rev-vdW-DF2 gives a neutral W monovacancy (site 2 of 2) in ordered W₀.₇₅Mo₀.₂₅Te₂ [No. 187] (36-atom supercell) (remark: doubtful) a net μ_spin per cell of 0.251 μB and a maximum site-projected spin moment of 0.078 μB.

revPBE+D3 predicts that a neutral Al monovacancy in ordered Ga₀.₅Al₀.₅N [No. 156] (36-atom supercell) (remark: doubtful) has a net μ_spin per cell of 3 μB.

GGA-PBE predicts that a neutral Zn vacancy in La2NiZnO6 [R-3] (40-atom cell) has a net μ_spin per cell of 2 μB and a maximum site-projected spin moment of 0.158 μB.

DFT-LDA predicts that Fe substituting for Ga (site 3 of 4) in Ga4Se3S [P3m1] (under -2.4% of biaxial strain in the (0001) plane, 1 in 16) (remark: doubtful: the moment doesn't fit the electron count, so bands are partly filled on this k-mesh) has a net μ_spin per cell of 4.454 μB and a maximum site-projected spin moment of 3.541 μB.

GGA-PBEsol predicts that Ga on the Sn site (next to 6 Se) in a sheet of ordered SnSe₁.₅S₀.₅ (1 of 12 replaced) (remark: doubtful) has a net μ_spin per cell of 0.999 μB.

GGA-PBE predicts that Nb substituting for Sn in Na6Sn2S7 [C2/c] (1 in 4) has a net μ_spin per cell of 0.996 μB and a maximum site-projected spin moment of 0.462 μB.

PBE+rVV10L gives P on the O site (site 1 of 2) in ZrHfGe₂O₈ [No. 82] (1 of 16 replaced) a net μ_spin per cell of 1 μB and a maximum site-projected spin moment of 0.127 μB.

vdW-DF-cx gives Al on the Ni site (site 2 of 5) in Ni₈CoFe₃ [No. 47] (doped with 12.5% aluminum) (remark: doubtful) a net μ_spin per cell of 13.27 μB.

GGA-PBE gives a neutral H interstitial in Li₅SbO₅ [No. 12] (44-atom supercell) (remark: doubtful: the moment doesn't fit the electron count, so bands are partly filled on this k-mesh) a net μ_spin per cell of 0.556 μB and a maximum site-projected spin moment of 0.065 μB.

vdW-DF gives a neutral Zn monovacancy (site 1 of 3) in ordered Mg₀.₅Zn₀.₅Se [No. 156] (36-atom supercell) a net μ_spin per cell of 1.97 μB and a maximum site-projected spin moment of 0.463 μB.

GGA-PBE predicts that a neutral O monovacancy (2-fold site) in tetragonal perovskite barium titanate (40-atom supercell) (remark: doubtful: the moment doesn't fit the electron count, so bands are partly filled on this k-mesh) has a net μ_spin per cell of 1.448 μB and a maximum site-projected spin moment of 0.133 μB.

WC predicts that a neutral Fe monovacancy in half-Heusler niobium iron antimonide (24-atom supercell) (remark: doubtful: the moment doesn't fit the electron count, so bands are partly filled on this k-mesh) has a net μ_spin per cell of 1.744 μB and a maximum site-projected spin moment of 0.143 μB.

WC gives In substituting for Sn in a sheet of SnO2 (25% In) a net μ_spin per cell of 1 μB and a maximum site-projected spin moment of 0.129 μB.

revPBE gives a neutral Be monovacancy in zinc blende beryllium sulfide [No. 216] (54-atom supercell) a net μ_spin per cell of 2 μB and a maximum site-projected spin moment of 0.230 μB.

r2SCAN meta-GGA predicts that neutral antisite S on the Mo sublattice in MoWS₃Te [No. 156] (24-atom supercell) (remark: doubtful: the moment doesn't fit the electron count, so bands are partly filled on this k-mesh) has a net μ_spin per cell of 0.713 μB and a maximum site-projected spin moment of 0.151 μB.

GGA-PBEsol gives Pb on the In site in AlGaIn₂O₆ [No. 187] (1 of 6 replaced) (remark: doubtful: the moment doesn't fit the electron count, so bands are partly filled on this k-mesh) a net μ_spin per cell of 0.875 μB and a maximum site-projected spin moment of 0.192 μB.

DFT-LDA gives a neutral Mo monovacancy (site 1 of 4) in ordered MoSe₀.₅Te₁.₅ [No. 156] (36-atom supercell) (remark: doubtful) a net μ_spin per cell of 0.479 μB and a maximum site-projected spin moment of 0.064 μB.

GGA-PBEsol predicts that Si on the P site (site 5 of 6) in GaIn₂P₃ [No. 156] (doped with 16.7% silicon) (remark: doubtful) has a net μ_spin per cell of 0.097 μB and a maximum site-projected spin moment of 0.029 μB.

PBE+D3(BJ) gives As on the Se site (site 3 of 3) in Ga₃InSe₃S [No. 156] (1 of 12 replaced) (remark: doubtful: the moment doesn't fit the electron count, so bands are partly filled on this k-mesh) a net μ_spin per cell of 0.556 μB and a maximum site-projected spin moment of 0.054 μB.

PBE+U predicts that Sb on the Ti site in tetragonal lead titanate (doped at 1 in 8, biaxially strained by +2% in the (001) plane) (remark: doubtful) has a net μ_spin per cell of 0.003 μB and a maximum site-projected spin moment of 0.002 μB.

DFT-LDA gives C on the N site (site 1 of 8) in ordered Ge₀.₅Si₂.₅N₄ [No. 6] (doped with 6.25% carbon) (remark: doubtful: the moment doesn't fit the electron count, so bands are partly filled on this k-mesh) a net μ_spin per cell of 0.500 μB and a maximum site-projected spin moment of 0.189 μB.

GGA-PBE predicts that In on the Hf site (site 2 of 2) in VTiHf₂O₈ [No. 6] (1 of 4 replaced) has a net μ_spin per cell of 0.999 μB and a maximum site-projected spin moment of 0.489 μB.

r2SCAN meta-GGA predicts that Si on the As site in ordered GaP₀.₇₅As₀.₂₅ [No. 166] (1 of 4 replaced) (remark: doubtful) has a net μ_spin per cell of 0.487 μB and a maximum site-projected spin moment of 0.057 μB.

PBE+D3(BJ) gives Bi on the Se site (site 2 of 3) in ordered InSe₀.₇₅S₀.₂₅ [No. 156] (doped with 8.33% bismuth) (remark: doubtful: the moment doesn't fit the electron count, so bands are partly filled on this k-mesh) a net μ_spin per cell of 0.556 μB and a maximum site-projected spin moment of 0.120 μB.

GGA-PBE predicts that a neutral Si vacancy (site 1 of 2) in GeSi2N4 [P21/m] (28-atom cell) (remark: doubtful: the moment doesn't fit the electron count, so bands are partly filled on this k-mesh) has a net μ_spin per cell of 2.916 μB and a maximum site-projected spin moment of 0.659 μB.

r2SCAN meta-GGA predicts that neutral antisite Cd on the Te sublattice in hexagonal cadmium telluride (36-atom supercell) (remark: doubtful) has a net μ_spin per cell of 0.476 μB and a maximum site-projected spin moment of 0.038 μB.

optB88-vdW gives Zr on the Sc site in Sc₂Ge₂S₅ [No. 164] (1 of 8 replaced) (remark: doubtful: the moment doesn't fit the electron count, so bands are partly filled on this k-mesh) a net μ_spin per cell of 0.887 μB and a maximum site-projected spin moment of 0.288 μB.

AM05 gives a neutral O monovacancy (next to 1 Al and 1 Nb) in barium aluminum niobate [No. 123] (30-atom supercell) (remark: doubtful: the moment doesn't fit the electron count, so bands are partly filled on this k-mesh) a net μ_spin per cell of 0.588 μB and a maximum site-projected spin moment of 0.168 μB.

r2SCAN meta-GGA gives a neutral Na monovacancy in sodium indate [No. 166] (28-atom supercell) a net μ_spin per cell of 1 μB and a maximum site-projected spin moment of 0.093 μB.

r2SCAN meta-GGA predicts that Ag on the Cd site in CdCaGeP₂ [No. 186] (1 of 6 replaced) (remark: doubtful: the moment doesn't fit the electron count, so bands are partly filled on this k-mesh) has a net μ_spin per cell of 0.556 μB and a maximum site-projected spin moment of 0.043 μB.

GGA-PBE predicts that a neutral Mo vacancy (site 3 of 3) in WMo3S6Se2 [P3m1] (36-atom cell) has a net μ_spin per cell of 0.001 μB and a maximum site-projected spin moment of 0.000 μB.

GGA-PBE predicts that Bi on the Sn site in CFTS [No. 42] (1 of 4 replaced) (remark: doubtful) has a net μ_spin per cell of 0.167 μB and a maximum site-projected spin moment of 3.238 μB.